[PBEsol] Al4NPAs2 (space group Amm2, No. 38): Hill shear modulus = 41.60 GPa, E_VRH = 107.8 GPa, Poisson's ratio from the Hill-averaged bulk and shear moduli = 0.296, empirically estimated Vickers hardness = 6.281 GPa, longitudinal wave velocity of the polycrystalline aggregate = 6.500 km s⁻¹, aggregate shear-wave velocity VS = 3.500 km s⁻¹
[PBEsol] ZrNbMoP3 (space group R3): Hill shear modulus = 117.6 GPa, E_VRH = 291.9 GPa, elastic stiffness c11 = 272.2 GPa, elastic stiffness c12 = 105.5 GPa, elastic stiffness c13 = 145.8 GPa, elastic stiffness c33 = 398.3 GPa
[PET-OMAD-S (machine-learned potential)] SnGe5Pb2 (space group Cmm2, No. 35): Hill shear modulus = 19.88 GPa, E_VRH = 52.35 GPa, Poisson's ratio from the Hill-averaged bulk and shear moduli = 0.317, longitudinal wave velocity of the polycrystalline aggregate = 3.371 km s⁻¹, aggregate shear-wave velocity VS = 1.747 km s⁻¹, Debye temperature ΘD from the average sound velocity = 190.4 K
[PBEsol] sulvanite-type Cu3VTe4: Hill shear modulus = 20.38 GPa, E_VRH = 51.16 GPa, elastic stiffness c11 = 62.88 GPa, elastic stiffness c12 = 20.80 GPa, elastic stiffness c44 = 19.95 GPa, Poisson's ratio from the Hill-averaged bulk and shear moduli = 0.255